Simulation summary

DFT (PBEsol) run on Cu2GeS2Se (space group Imm2) finished: density of states within about 0.2 eV of the Fermi energy = 0.061 states/eV per atom
HSE06 hybrid DFT run on YBiO2S (space group P3m1) finished: calculated smallest direct gap = 3.698 eV
PET-OMat-S (machine-learned potential) run on NbZn2Ga (space group P4/mmm) (remark: without LO-TO splitting) finished: maximum zone-center phonon frequency (no LO-TO splitting) = 237 cm⁻¹
DFT (PBEsol) run on CaAgCuSi2 (space group I-4m2), at 1.5 GPa finished: density of states within about 0.2 eV of the Fermi energy = 0.279 states/eV per atom
HSE06 hybrid DFT run on AlIn4PAs4 (space group Imm2), P = 3 GPa finished: calculated bandgap = 1.2 eV
DFT (PBEsol) run on θ-Ni2Si finished: lowest ω_opt(Γ) (< 0 if imaginary) = 122.2 cm⁻¹
PBEsol on HSE06 bands + SOC run on 2H-MoTe2 (space group P63/mmc) finished: 300 K electron mobility parallel to the basal plane = 143.9 cm2/V·s, 300 K electron mobility along the crystallographic c-axis = 157.6 cm2/V·s, electron mobility parallel to the applied stress at 300 K = 143.9 cm2/V·s, mean electron mobility transverse to the applied stress at 300 K = 150.8 cm2/V·s, hole mobility μh at 300 K (averaged over directions) = 94.08 cm2/V·s, in-plane (ab) hole mobility at 300 K = 115.9 cm2/V·s
DFT (PBEsol) run on In2Ga2BAs5 (space group I-4m2), +4.5% uniaxial strain along [110], other dimensions held finished: strain energy = 13.81 meV atom⁻¹, uniaxial tensile stress (negative in compression) = 4.289 GPa